Simulation summary

| compound | symmetry | system | method | result |
|---|---|---|---|---|
| W₂TiMoTe₈ | P3m1, No. 156 | ε_[11̄00] = +1.6%, uniaxial | rev-vdW-DF2 | density of states within about 0.4 eV of the Fermi energy 0.308 states/eV per atom; elastic strain energy 1.752 meV atom⁻¹; uniaxial stress (tension positive) 1.457 GPa |
| InCuBi₂O₂S₂ | P4̄m2, No. 115 | - | r2SCAN+D3(BJ) | heat of formation -0.6 eV atom⁻¹ |